- Ga5AlSn (P4/mmm), Cd substituting for Sn, 1 in 4: HSE06 (remark: doubtful: it includes the strain energy of another functional's geometry) substitution energy -0.09 eV